Calculated properties

## Al2AuPr (R-3m, no. 166)
r2SCAN results
density: 7.95 g/cc
energy above the convex hull of competing phases: 74 meV atom⁻¹
N(EF): 0.58 per eV per atom

## cubic lead hafnate
DD-r2SCANH with spin-orbit coupling results
DD-r2SCANH minimum direct gap minus fundamental gap: 0.00 eV

## GaO6Y3 (Cmc21, no. 36)
r2SCAN+rVV10 results
V/N: 13.2 Å³/atom

## 10H-zinc sulphide
r2SCAN results
Eb (hydrogenic donor): 40.4 meV
effective donor Bohr radius aD: 20.9 Å
static relative permittivity εr screening a point charge: 8.5

## chalcopyrite cadmium silicon arsenide (I-42d, no. 122), (110) slab
r2SCAN results
surface energy γ: 0.62 J m-2

## AgAlSSe (Cc, no. 9), (11-1) slab
r2SCAN results
surface energy γ: 0.47 J m-2

## AsSbTe3 (C2/m, no. 12)
r2SCAN+rVV10 results
B0: 25 GPa

## Ag16Cu8O32OsP7 (P1, no. 1), (10-1) slab
r2SCAN results
remark: may be polar
surface energy γ: 0.44 J m-2